Calculated properties

PET-OMat-S (machine-learned potential) gives CaNi₂O₅ in Pmmn, No. 59 a bulk modulus of 68 GPa.
DFT (r2SCAN) gives ScTiGe₄ in Amm2, No. 38 a volume of 17.2 Å³/atom.